LiCoOSe (R3m), at 4.5 GPa by GGA-PBEsol (remark: doubtful) -> directionally averaged hole effective mass (harmonic mean) 3.077 m₀